chlorine incorporated in place of oxygen in the amorphous InGaZnO4 network, at an O site originally bonded to Ga at 1.90 Å, Zn at 2.13 Å, In at 2.18 Å, In at 2.25 Å
functional: DD-PBE0
remark: a learned potential made the glass; not checked against measurements; one site in one model; includes a lasting rearrangement of the glass
Fermi level, counted upwards from the conduction band minimum, at which the ion takes two electrons and parts into a neutral O vacancy and a distant ion (charge +1): 0.31 eV